Relaxed structures from a DFT study of these cases:
- an N vacancy with added 2 H near the interface of Al2O3 on GaN(0001)
- an N vacancy near the interface of Al2O3 on GaN(0001)

They can include metastable forms and reference structures, such as a clean host or a free molecule. Learned potentials proposed many of the starting structures, and made any amorphous part.

A periodic cell (Al52Ga75H6N74O79, charge +3), relaxed in HSE06:
286
Lattice="11.4785 0 0 -0.4415 11.47 0 -0.3313 -0.3754 23.6772" pbc="T T T"
N 7.864 5.52 0.046
N 8.744 2.479 0.129
N 2.532 4.023 0.084
N 0.804 10.111 0.064
N 6.542 0.191 0.246
N 0.34 1.711 0.211
N 10.958 4.808 0.155
N 4.756 6.284 0.186
N 6.964 8.579 0.159
N 3.902 9.375 0.202
N 1.685 7.079 0.273
N 10.045 7.859 0.305
N 9.164 10.924 0.286
Ga 5.166 1.503 0.682
Ga 2.162 2.214 0.713
Ga 7.359 3.762 0.689
Ga 10.478 3.028 0.792
Ga 4.318 4.485 0.759
Ga 1.234 5.26 0.82
Ga 9.575 6.03 0.818
Ga 6.562 6.774 0.784
Ga 3.482 7.586 0.837
Ga 0.344 8.375 0.85
Ga 5.668 9.847 0.835
Ga 2.553 10.647 0.762
Ga 10.971 11.361 0.818
Ga 8.301 0.752 0.864
Ga 8.685 9.116 0.889
N 5.186 1.461 2.674
N 2.112 2.218 2.685
N 10.5 2.989 2.742
N 7.396 3.747 2.691
N 4.308 4.503 2.724
N 6.532 6.802 2.747
N 2.544 10.639 2.727
N 8.288 0.71 2.791
N 1.229 5.276 2.763
N 9.61 6.032 2.767
N 3.438 7.575 2.776
N 0.352 8.344 2.787
N 8.721 9.11 2.815
N 5.649 9.87 2.773
N 10.953 11.392 2.76
Ga 3.434 0.956 3.345
Ga 5.641 3.231 3.34
Ga 6.507 0.2 3.367
Ga 0.354 1.716 3.368
Ga 8.725 2.501 3.381
Ga 2.551 3.989 3.366
Ga 10.938 4.766 3.392
Ga 7.841 5.514 3.373
Ga 4.766 6.283 3.364
Ga 1.672 7.057 3.399
Ga 10.052 7.819 3.393
Ga 6.956 8.584 3.409
Ga 3.873 9.371 3.374
Ga 0.796 10.128 3.403
Ga 9.175 10.899 3.404
N 6.513 0.19 5.323
N 3.422 0.952 5.315
N 0.344 1.707 5.336
N 8.735 2.479 5.347
N 5.639 3.235 5.311
N 2.537 3.991 5.335
N 7.849 5.525 5.336
N 4.757 6.291 5.331
N 3.87 9.363 5.335
N 10.935 4.759 5.355
N 1.661 7.048 5.361
N 10.052 7.811 5.354
N 6.961 8.594 5.36
N 0.78 10.115 5.357
N 9.173 10.885 5.36
Ga 5.189 1.455 5.943
Ga 4.308 4.501 5.933
Ga 6.529 6.802 5.95
Ga 3.435 7.574 5.933
Ga 2.548 10.641 5.948
Ga 11.378 -0.074 5.972
Ga 8.278 0.689 5.959
Ga 2.101 2.212 5.977
Ga 10.502 2.977 5.982
Ga 7.401 3.746 5.957
Ga 1.216 5.259 5.973
Ga 9.61 6.028 5.981
Ga 0.331 8.328 5.962
Ga 8.736 9.094 5.973
Ga 5.638 9.882 5.956
N -0.096 -0.098 7.941
N 8.276 0.671 7.927
N 5.179 1.45 7.904
N 7.402 3.743 7.923
N 4.295 4.506 7.9
N 6.531 6.814 7.91
N 3.421 7.575 7.916
N 0.333 8.31 7.944
N 8.749 9.078 7.941
N 5.632 9.89 7.921
N 2.54 10.638 7.907
N 2.09 2.212 7.965
N 10.514 2.967 7.963
N 1.203 5.263 7.968
N 9.613 6.018 7.958
Ga 3.431 0.937 8.546
Ga 8.73 2.452 8.528
Ga 5.625 3.227 8.499
Ga 4.765 6.292 8.464
Ga 1.661 7.046 8.459
Ga 6.96 8.613 8.52
Ga 3.867 9.375 8.502
Ga 0.794 10.094 8.527
Ga 9.166 10.872 8.549
Ga 6.504 0.206 8.573
Ga 0.329 1.665 8.589
Ga 2.542 4.003 8.563
Ga 10.917 4.752 8.623
Ga 7.837 5.53 8.552
Ga 10.054 7.791 8.585
N 5.613 3.239 10.45
N 4.745 6.313 10.415
N 3.412 0.922 10.527
N 8.732 2.444 10.475
N 2.551 4.013 10.549
N 7.796 5.536 10.532
O 1.694 7.078 10.507
N 6.95 8.65 10.468
N 3.842 9.365 10.466
N 0.829 10.025 10.489
N 9.168 10.855 10.508
N 6.462 0.252 10.56
N 0.32 1.594 10.62
N 10.895 4.735 10.63
N 10.085 7.757 10.588
Ga 7.389 3.712 11.015
Ga 4.357 4.544 11.046
Ga 3.503 7.591 10.982
Ga 2.104 2.197 11.082
Ga 10.462 2.905 11.125
Ga 6.486 6.857 11.073
Ga 8.722 9.091 11.1
Ga 5.614 9.922 11.108
Ga 2.543 10.617 11.136
Ga 8.272 0.672 11.185
Ga 5.119 1.53 11.189
Ga 0.319 8.327 11.205
Ga -0.553 11.205 11.165
Ga 9.522 6.008 11.279
Ga 1.191 5.128 11.384
H 8.368 0.626 12.732
O 7.336 3.305 12.843
O 4.908 4.801 12.846
O 1.924 2.338 12.943
O 6.434 7.355 12.857
O 3.72 7.451 12.923
O 8.861 8.927 12.946
O 5.192 9.973 12.905
O -0.319 10.24 12.888
O 4.644 2.063 13.043
O 2.462 10.706 13.045
O 10.402 2.814 13.094
O 9.007 6.154 13.125
O 0.692 7.689 13.095
H 2.96 7.856 13.359
Al 5.706 3.361 13.703
Al 0.967 5.966 13.719
Al 7.991 7.586 13.703
H 0.844 8.374 13.792
Al 0.456 2.378 13.911
Al 8.733 2.902 13.88
Al 5.269 8.399 13.884
Al 4.041 10.918 14.044
Al 4.104 5.712 14.123
Al 10.196 9.244 14.149
Al 0.967 10.871 14.058
Al 3.13 2.313 14.307
O 0.183 0.713 14.462
O 2.435 6.03 14.726
O -0.256 5.356 14.809
O 8.633 1.401 14.851
Al 9.398 5.782 14.886
O 6.871 8.621 14.884
O 5.582 0.471 14.998
O 4.125 3.861 14.953
O 4.182 9.406 15.001
O 3.196 0.663 15.107
O 8.962 4.076 15.112
O 5.012 6.835 15.096
O 9.571 7.717 15.069
O 0.571 9.472 15.129
O 6.621 3.025 15.227
O 1.497 2.809 15.296
O 9.319 10.338 15.262
Al 10.11 0.568 15.357
Al 7.006 1.213 15.627
O 7.513 6.003 15.573
Al 7.848 9.651 15.981
Al 6.448 7.307 16.174
Al 7.477 4.282 16.253
Al 4.537 0.852 16.519
Al 2.463 6.537 16.456
Al -0.109 5.297 16.597
O 7.192 11.111 16.579
O 10.633 1.621 16.672
Al 4.071 9.205 16.723
Al 4.36 4.022 16.751
O 0.749 6.801 16.818
O 2.625 8.246 16.75
Al 0.892 8.831 16.846
Al 0.861 2.275 16.862
O 9.731 5.883 16.883
Al 9.529 7.643 17.103
O 7.886 8.277 17.094
O 6.158 1.493 17.228
O 3.818 2.409 17.23
O 5.947 4.594 17.363
O 3.193 5.249 17.39
O 5.302 8.066 17.373
O 10.663 8.966 17.401
O 0.264 3.831 17.481
O 4.025 10.795 17.493
O 8.574 3.844 17.695
Al 9.621 2.474 17.907
Al 7.151 0.407 18.1
O 1.63 1.449 18.193
O 1.496 9.795 18.403
O 8.618 1.178 18.585
Al 9.064 5.359 18.707
Al 3.338 2.337 18.988
O 9.653 7.183 18.957
Al 5.063 7.709 19.104
Al 10.335 9.443 19.088
Al 1.61 -0.045 19.196
Al 5.895 4.669 19.227
O 5.958 10.845 19.294
O -0.583 11.132 19.255
O 10.632 2.282 19.359
Al 0.346 3.591 19.439
O 2.174 3.71 19.383
O 10.704 5.004 19.431
Al 2.924 5.365 19.408
O 4.64 6.034 19.401
O 1.642 6.664 19.434
O 3.73 8.851 19.406
O 8.729 10.175 19.374
Al 4.148 10.673 19.422
O 3.442 0.598 19.6
O 4.831 3.281 19.646
Al 1.918 8.469 19.648
Al 9.912 0.587 19.671
O 7.551 5.191 19.695
Al -0.242 6.708 19.83
O 6.499 8.143 19.944
Al 7.164 9.714 19.885
O 0.074 8.524 20.05
O 1.611 -0.291 21.116
O 6.755 2.125 21.327
O 0.537 3.686 21.317
O 3.052 5.173 21.314
O 3.989 10.623 21.347
O 9.348 0.695 21.382
O 3.416 2.302 21.537
O 5.808 4.799 21.51
O 2.022 8.655 21.464
Al 5.256 2.959 21.572
O 8.979 3.887 21.595
O 10.76 6.349 21.56
O 7.284 9.781 21.646
Al 3.177 0.468 21.7
Al 7.61 5.155 21.67
O 8.02 6.948 21.724
O 4.828 7.661 21.732
O 10.058 9.306 21.765
Al 0.485 9.617 21.808
Al 8.351 2.177 21.931
Al 2.251 3.669 21.874
Al 6.636 8.102 21.905
Al 10.607 4.559 21.968
Al 4.487 5.917 22.01
Al 3.648 9.007 22.03
Al 8.795 10.529 22.143
Al 9.621 7.567 22.162
H 6.249 -0.219 22.905
H -0.019 1.316 22.87
H 1.353 6.73 22.932
N 3.096 0.531 23.661
N 5.268 2.885 23.652

A periodic cell (Al52Ga75H6N74O79, charge +2, net moment 1 μB), relaxed in HSE06:
286
Lattice="11.4785 0 0 -0.4415 11.47 0 -0.3313 -0.3754 23.6772" pbc="T T T"
N 7.865 5.517 0.046
N 8.744 2.476 0.121
N 2.533 4.019 0.073
N 10.956 4.805 0.148
N 0.804 10.103 0.057
N 6.545 0.187 0.242
N 0.34 1.706 0.198
N 4.758 6.282 0.187
N 6.968 8.575 0.161
N 3.911 9.374 0.203
N 1.687 7.077 0.267
N 10.046 7.857 0.304
N 9.164 10.921 0.275
Ga 5.169 1.499 0.676
Ga 2.163 2.21 0.696
Ga 7.36 3.76 0.681
Ga 4.318 4.483 0.748
Ga 10.478 3.024 0.778
Ga 1.233 5.257 0.805
Ga 9.574 6.029 0.809
Ga 6.564 6.773 0.781
Ga 3.484 7.586 0.828
Ga 0.345 8.372 0.844
Ga 5.673 9.845 0.835
Ga 2.554 10.641 0.751
Ga 10.971 11.356 0.803
Ga 8.303 0.748 0.855
Ga 8.688 9.116 0.884
N 5.188 1.464 2.665
N 2.111 2.216 2.668
N 10.496 2.989 2.727
N 7.395 3.753 2.681
N 4.31 4.508 2.712
N 6.531 6.81 2.742
N 2.542 10.639 2.716
N 10.95 11.392 2.746
N 8.286 0.712 2.782
N 1.225 5.277 2.751
N 9.603 6.039 2.758
N 3.436 7.579 2.766
N 0.35 8.348 2.779
N 8.719 9.116 2.809
N 5.649 9.873 2.772
Ga 3.435 0.955 3.331
Ga 0.35 1.716 3.348
Ga 5.641 3.235 3.328
Ga 2.553 3.988 3.341
Ga 6.507 0.205 3.365
Ga 8.719 2.504 3.369
Ga 10.927 4.769 3.37
Ga 7.835 5.521 3.368
Ga 4.765 6.291 3.352
Ga 1.671 7.061 3.383
Ga 10.049 7.826 3.383
Ga 6.957 8.589 3.41
Ga 3.872 9.374 3.367
Ga 0.794 10.133 3.395
Ga 9.174 10.905 3.4
N 6.509 0.201 5.319
N 3.425 0.954 5.295
N 0.335 1.712 5.312
N 8.721 2.489 5.331
N 5.64 3.247 5.294
N 2.544 3.99 5.304
N 10.91 4.766 5.328
N 7.836 5.543 5.329
N 4.754 6.311 5.314
N 1.654 7.052 5.344
N 10.047 7.829 5.34
N 3.866 9.369 5.325
N 0.777 10.124 5.347
N 6.961 8.607 5.36
N 9.169 10.898 5.354
Ga 5.185 1.472 5.936
Ga 2.096 2.208 5.94
Ga 4.316 4.522 5.908
Ga 1.203 5.248 5.905
Ga 3.428 7.583 5.925
Ga 0.326 8.338 5.95
Ga 2.547 10.647 5.946
Ga 11.375 -0.066 5.972
Ga 8.274 0.701 5.959
Ga 10.488 2.978 5.956
Ga 7.396 3.763 5.954
Ga 9.596 6.054 5.967
Ga 6.518 6.82 5.96
Ga 8.736 9.109 5.983
Ga 5.633 9.893 5.956
N -0.097 -0.083 7.936
N 8.27 0.693 7.923
N 5.172 1.486 7.892
N 2.081 2.202 7.911
N 10.487 2.965 7.928
N 7.398 3.777 7.916
N 4.31 4.546 7.862
N 1.172 5.205 7.885
N 9.59 6.069 7.936
N 6.509 6.848 7.919
N 3.391 7.587 7.909
N 0.337 8.314 7.928
N 8.757 9.103 7.946
N 5.625 9.91 7.911
N 2.54 10.648 7.896
Ga 1.631 6.999 8.388
Ga 3.425 0.951 8.534
Ga 8.709 2.476 8.533
Ga 5.621 3.266 8.505
Ga 2.576 3.978 8.463
Ga 10.847 4.755 8.543
Ga 4.738 6.331 8.502
Ga 6.963 8.649 8.529
Ga 3.861 9.384 8.518
Ga 0.796 10.097 8.537
Ga 6.492 0.234 8.563
Ga 0.323 1.689 8.573
Ga 7.821 5.57 8.562
Ga 10.072 7.827 8.631
Ga 9.164 10.899 8.562
N 5.598 3.316 10.449
N 2.581 4.036 10.425
N 4.701 6.399 10.443
N 6.463 0.324 10.532
N 3.395 0.988 10.5
N 8.72 2.512 10.476
N 7.796 5.601 10.534
N 6.96 8.717 10.472
N 3.878 9.449 10.456
N 0.827 10.094 10.468
N 9.175 10.92 10.525
N 0.313 1.68 10.605
N 10.839 4.793 10.558
N 10.118 7.839 10.608
Ga 1.194 5.339 10.707
Ga 7.372 3.779 11.041
Ga 2.098 2.268 11.063
Ga 10.446 2.977 11.144
Ga 4.341 4.62 11.07
Ga 6.477 6.922 11.079
H 1.87 7.569 11.144
Ga 8.726 9.15 11.136
Ga 5.632 10.001 11.103
Ga 2.547 10.668 11.112
Ga -0.091 -0.168 11.152
Ga 8.262 0.739 11.179
Ga 5.107 1.589 11.177
Ga 3.54 7.74 11.199
Ga 9.525 6.098 11.301
Ga 0.175 8.619 11.572
O 1.459 5.338 12.592
H 8.316 0.687 12.723
H 1.788 4.448 12.807
O -0.189 10.232 12.833
O 1.897 2.561 12.931
O 7.262 3.371 12.854
O 4.731 4.817 12.93
O 6.521 7.394 12.854
O 5.286 10.069 12.913
O 4.62 2.044 12.992
O 3.89 7.596 12.979
O 8.994 8.925 12.961
O 2.524 10.763 12.995
O 10.351 2.877 13.087
O 9.011 6.14 13.153
O 0.182 7.745 13.261
Al 8.066 7.629 13.696
Al 5.599 3.372 13.769
Al 0.408 2.44 13.913
Al 8.646 2.921 13.915
Al 4.06 6.126 13.941
Al 5.299 8.463 13.86
Al 0.902 6.321 13.972
Al 4.067 10.937 14.013
Al 1.098 10.923 14.128
Al 10.476 9.06 14.163
O 0.182 0.739 14.328
Al 3.092 2.273 14.315
O 8.649 1.362 14.82
O 2.474 6.13 14.799
O -0.247 5.35 14.871
Al 9.403 5.765 14.919
O 6.946 8.626 14.872
O 5.5 0.565 15.007
O 4.166 3.554 15.029
O 4.274 9.482 15.027
O 3.064 0.593 15.067
O 5.073 6.882 15.127
O 9.596 7.663 15.144
O 6.712 3.004 15.197
O 8.993 4.062 15.158
O 9.439 10.273 15.219
Al 10.152 0.518 15.274
O 1.466 2.776 15.316
O 0.628 9.62 15.256
Al 7.011 1.192 15.601
O 7.542 5.979 15.679
Al 7.957 9.642 15.937
Al 6.495 7.339 16.172
Al 7.487 4.256 16.287
Al 2.515 6.55 16.515
O 7.192 11.077 16.509
Al 4.538 0.858 16.555
O 10.648 1.566 16.638
Al -0.085 5.279 16.643
Al 4.117 9.212 16.718
Al 4.338 3.95 16.755
O 0.789 6.78 16.834
O 2.668 8.26 16.825
Al 0.855 2.235 16.881
Al 0.943 8.908 16.886
O 9.762 5.862 16.982
Al 9.559 7.634 17.115
O 7.932 8.312 17.113
O 6.181 1.471 17.221
O 3.798 2.351 17.318
O 5.932 4.507 17.372
O 3.201 5.206 17.422
O 5.345 8.083 17.395
O 0.259 3.792 17.514
O 10.711 8.934 17.451
O 4.027 10.797 17.513
O 8.582 3.805 17.725
Al 9.629 2.424 17.876
Al 7.168 0.348 18.05
O 1.595 1.438 18.253
O 8.631 1.117 18.545
O 1.533 9.806 18.459
Al 9.083 5.337 18.716
O 9.678 7.208 19.02
Al 3.336 2.319 19.058
Al 5.082 7.696 19.105
Al 10.32 9.377 19.132
Al 1.595 -0.059 19.238
Al 5.901 4.646 19.208
O 5.966 10.821 19.276
O -0.588 11.08 19.3
O 10.611 2.248 19.356
Al 0.336 3.551 19.445
O 2.171 3.695 19.432
Al 2.938 5.345 19.409
O 4.655 6.021 19.407
O 1.661 6.653 19.45
O 3.757 8.836 19.448
O 8.727 10.152 19.397
Al 4.153 10.661 19.424
O 10.713 4.987 19.475
O 3.442 0.579 19.64
Al 9.905 0.548 19.661
O 4.834 3.277 19.683
O 7.552 5.184 19.693
Al 1.947 8.457 19.668
Al -0.218 6.697 19.854
Al 7.159 9.693 19.885
O 6.513 8.116 19.961
O 0.108 8.515 20.098
O 1.613 -0.3 21.146
O 6.754 2.114 21.334
O 0.525 3.644 21.331
O 3.057 5.169 21.322
O 9.338 0.684 21.376
O 4.015 10.62 21.363
O 3.413 2.292 21.535
O 5.816 4.794 21.53
O 2.046 8.645 21.484
Al 5.261 2.959 21.574
O 8.975 3.879 21.594
O 10.781 6.341 21.584
O 7.271 9.775 21.649
Al 3.189 0.455 21.697
Al 7.611 5.148 21.663
O 8.027 6.935 21.732
O 4.842 7.65 21.747
O 10.048 9.292 21.762
Al 0.491 9.594 21.799
Al 8.352 2.166 21.922
Al 2.247 3.66 21.856
Al 6.643 8.09 21.907
Al 10.606 4.549 21.955
Al 4.493 5.91 22.011
Al 3.671 9.002 22.029
Al 8.787 10.518 22.131
Al 9.626 7.556 22.159
H 6.248 -0.227 22.901
H -0.018 1.312 22.857
H 1.355 6.731 22.927
N 5.268 2.881 23.649
N 3.101 0.526 23.659

A periodic cell (Al52Ga75H6N74O79, charge +2, net moment 1 μB), relaxed in HSE06:
286
Lattice="11.4785 0 0 -0.4415 11.47 0 -0.3313 -0.3754 23.6772" pbc="T T T"
N 3.453 0.914 0.001
N 7.882 5.521 0.044
N 8.759 2.482 0.117
N 2.541 4.027 0.096
N 0.815 10.118 0.059
N 6.561 0.198 0.244
N 0.355 1.717 0.204
N 10.972 4.812 0.15
N 4.773 6.289 0.178
N 6.989 8.578 0.158
N 3.934 9.386 0.215
N 1.702 7.088 0.26
N 10.07 7.86 0.27
N 9.184 10.921 0.272
Ga 5.186 1.512 0.688
Ga 2.176 2.217 0.712
Ga 7.374 3.766 0.682
Ga 8.322 0.753 0.849
Ga 10.49 3.032 0.78
Ga 4.333 4.493 0.751
Ga 1.245 5.273 0.811
Ga 9.59 6.041 0.801
Ga 6.576 6.778 0.777
Ga 3.5 7.595 0.823
Ga 0.358 8.384 0.834
Ga 5.698 9.854 0.836
Ga 2.57 10.653 0.753
Ga 10.985 11.369 0.807
Ga 8.712 9.114 0.871
N 5.192 1.48 2.674
N 2.113 2.234 2.682
N 10.501 3.006 2.731
N 7.398 3.767 2.683
N 4.312 4.523 2.711
N 1.228 5.297 2.75
N 9.608 6.057 2.75
N 6.535 6.821 2.738
N 2.545 10.658 2.716
N 8.294 0.724 2.779
N 3.441 7.594 2.761
N 0.353 8.366 2.771
N 8.728 9.127 2.801
N 5.659 9.888 2.769
N 10.953 11.412 2.751
Ga 3.437 0.973 3.337
Ga 5.641 3.255 3.333
Ga 2.554 4.011 3.345
Ga 4.767 6.303 3.35
Ga 6.511 0.22 3.359
Ga 0.353 1.735 3.36
Ga 8.721 2.519 3.364
Ga 10.932 4.79 3.369
Ga 7.842 5.537 3.365
Ga 1.672 7.08 3.381
Ga 10.055 7.839 3.382
Ga 6.963 8.601 3.402
Ga 3.877 9.392 3.356
Ga 0.796 10.149 3.392
Ga 9.178 10.916 3.397
N 6.501 0.221 5.309
N 3.414 0.979 5.302
N 0.33 1.738 5.331
N 8.71 2.51 5.327
N 5.623 3.271 5.301
N 2.531 4.023 5.304
N 10.908 4.796 5.323
N 7.834 5.563 5.328
N 4.747 6.324 5.308
N 1.645 7.08 5.334
N 10.042 7.847 5.338
N 3.859 9.4 5.31
N 0.767 10.15 5.345
N 6.953 8.623 5.354
N 9.164 10.915 5.359
Ga 8.259 0.722 5.943
Ga 5.179 1.491 5.933
Ga 2.1 2.25 5.949
Ga 10.475 3.017 5.946
Ga 7.381 3.785 5.946
Ga 4.293 4.543 5.925
Ga 1.196 5.283 5.929
Ga 3.423 7.61 5.904
Ga 0.32 8.362 5.95
Ga 5.623 9.913 5.944
Ga 2.536 10.669 5.94
Ga 11.369 -0.044 5.973
Ga 9.592 6.072 5.973
Ga 6.506 6.835 5.952
Ga 8.726 9.119 5.973
N 8.237 0.714 7.907
N 5.16 1.502 7.887
N 2.088 2.265 7.926
N 10.457 3.023 7.912
N 7.366 3.799 7.906
N 4.264 4.567 7.889
N 1.157 5.271 7.893
N 9.577 6.088 7.946
N 6.486 6.86 7.913
N 3.395 7.63 7.851
N 0.315 8.357 7.918
N 8.731 9.112 7.943
N 5.608 9.932 7.901
N 2.513 10.674 7.896
N 11.361 -0.048 7.967
Ga 1.641 7.058 8.411
Ga 3.414 0.974 8.528
Ga 0.316 1.772 8.504
Ga 8.681 2.499 8.503
Ga 5.588 3.285 8.499
Ga 2.513 4.061 8.542
Ga 7.802 5.587 8.55
Ga 4.702 6.362 8.482
Ga 6.93 8.659 8.516
Ga 3.843 9.406 8.501
Ga 0.785 10.113 8.545
Ga 9.112 10.913 8.512
Ga 6.463 0.243 8.571
Ga 10.869 4.804 8.575
Ga 10.062 7.845 8.624
H 1.736 6.96 10.056
N 8.648 2.489 10.438
N 5.555 3.318 10.444
N 4.619 6.427 10.429
N 3.826 9.445 10.443
N 6.416 0.292 10.55
N 3.399 0.97 10.48
N 0.298 1.77 10.512
N 2.501 4.096 10.538
N 7.74 5.611 10.526
N 6.921 8.708 10.462
N 9.12 10.919 10.506
N 10.772 4.783 10.569
N 10.101 7.839 10.62
N 0.764 10.109 10.555
Ga -0.137 -0.049 10.802
Ga 7.334 3.783 11.018
Ga 6.389 6.922 11.03
Ga 2.117 2.245 11.069
Ga 10.357 2.968 11.104
Ga 4.305 4.641 11.063
Ga 3.322 7.715 11.093
Ga 8.699 9.126 11.084
Ga 5.574 9.961 11.13
Ga 8.202 0.734 11.181
Ga 5.089 1.588 11.188
Ga 2.525 10.673 11.161
Ga 1.017 5.058 11.317
Ga 9.48 6.096 11.277
Ga 0.286 8.415 11.547
O 0.77 6.665 12.411
H 8.26 0.647 12.72
O 7.31 3.37 12.84
O 6.312 7.32 12.832
O 2.04 1.915 12.877
O 4.826 4.816 12.868
O 8.732 8.859 12.936
O 5.157 9.919 12.927
O 4.696 2.069 13.035
O 10.287 2.761 13.001
O 1.029 4.188 13.009
O 8.951 6.152 13.138
O 3.681 7.412 13.064
O 2.475 10.679 13.056
O -0.028 9.393 13.197
H 2.901 7.795 13.485
Al 0.528 2.482 13.655
Al 5.689 3.39 13.721
Al 7.834 7.494 13.662
Al 8.701 2.878 13.866
Al 0.914 5.672 13.904
Al 5.192 8.351 13.92
O 0.075 0.612 14
Al 0.948 10.765 14.02
Al 10.025 9.026 14.136
Al 4.038 10.883 14.095
Al 4.039 5.709 14.193
Al 3.15 2.218 14.263
O 8.668 1.353 14.81
Al 9.328 5.763 14.914
O 2.366 6.017 14.857
O 6.86 8.559 14.894
O 5.707 0.341 14.984
O 4.128 3.851 14.969
O -0.373 5.379 14.987
O 4.129 9.347 15.045
O 3.389 0.692 15.134
O 8.963 4.031 15.126
O 5.02 6.788 15.142
Al 10.184 0.484 15.157
O 1.482 2.62 15.216
O 6.64 2.977 15.216
O 9.625 7.634 15.152
O 9.328 10.248 15.194
O 7.496 5.957 15.528
Al 7.071 1.149 15.609
O 0.912 10.175 15.613
Al 7.86 9.598 15.985
Al 6.452 7.259 16.194
Al 7.503 4.207 16.274
Al 4.617 0.817 16.505
O 10.706 1.364 16.592
Al 2.309 6.46 16.62
O 7.247 11.059 16.592
Al -0.277 5.11 16.731
Al 0.882 2.076 16.781
Al 4.387 3.998 16.758
Al 4.007 9.131 16.759
O 2.498 8.197 16.897
O 9.597 5.845 17.007
Al 1.015 9.285 17.039
O 7.94 8.23 17.099
O 6.214 1.455 17.211
O 3.872 2.381 17.247
O 0.699 6.404 17.201
Al 9.62 7.628 17.153
O 5.99 4.562 17.373
O 5.3 8.034 17.388
O 0.056 3.543 17.451
O 3.259 5.223 17.455
O 10.79 8.939 17.468
O 4.037 10.754 17.502
O 8.617 3.721 17.705
Al 9.779 2.391 17.832
Al 7.214 0.381 18.09
O 1.654 1.412 18.214
O 8.693 1.134 18.542
O 1.646 9.897 18.608
Al 9.07 5.269 18.713
Al 3.348 2.322 18.964
O 9.739 7.26 19.029
Al 5.104 7.687 19.12
Al 5.921 4.646 19.227
Al 10.321 9.315 19.184
Al 1.607 0 19.322
O 5.975 10.854 19.295
O -0.56 11.033 19.345
O 10.672 2.18 19.397
Al 0.354 3.501 19.442
O 2.165 3.685 19.359
O 10.752 4.964 19.376
Al 2.982 5.317 19.419
O 4.697 6.017 19.448
O 8.733 10.139 19.389
Al 4.152 10.675 19.408
O 3.797 8.833 19.457
O 1.761 6.651 19.554
Al 9.925 0.517 19.663
O 3.479 0.63 19.66
O 4.825 3.292 19.658
O 7.577 5.164 19.698
Al 2.002 8.447 19.724
Al -0.133 6.669 19.775
Al 7.16 9.713 19.893
O 6.543 8.124 19.95
O 0.174 8.496 20.1
O 1.63 -0.241 21.196
O 6.765 2.13 21.328
O 0.556 3.65 21.323
O 3.1 5.122 21.326
O 9.34 0.67 21.377
O 4.033 10.637 21.364
O 5.843 4.788 21.527
O 10.801 6.309 21.523
O 2.08 8.688 21.522
O 3.447 2.311 21.584
Al 5.266 2.965 21.575
O 9.006 3.874 21.588
Al 3.228 0.483 21.716
Al 7.637 5.14 21.675
O 8.05 6.928 21.722
O 4.866 7.658 21.749
O 10.072 9.289 21.726
O 7.286 9.773 21.656
Al 0.519 9.621 21.802
Al 8.368 2.161 21.912
Al 2.267 3.653 21.892
Al 6.67 8.086 21.904
Al 10.635 4.543 21.962
Al 4.518 5.911 21.997
Al 3.71 9.025 22.046
Al 9.666 7.537 22.114
Al 8.807 10.51 22.129
H 6.258 -0.212 22.902
H 0.004 1.319 22.862
H 1.369 6.74 22.919
N 5.287 2.891 23.659
